Simulation summary

Compound & Symmetry & Theory & Mean Bader charge (Pd) [e] & Mean Bader charge (Cu) [e] & Mean Bader charge (Ag) [e] \\
\hline
Pd2CuAg & R3m & r²SCAN & -0.18 & 0.25 & 0.11 \\